First-principles data

At the DFT-PBEsol level, hexagonal Ti2BP (P6_3/mmc) shows a volume per atom of 13.1 Å³ per atom.